{"compound": "SnSi3O8", "space_group": "C2", "method": "RPBE", "remark": "doubtful", "directional harmonic mean hole mass ⟨1/mh*⟩⁻¹ [m_0]": 4.122}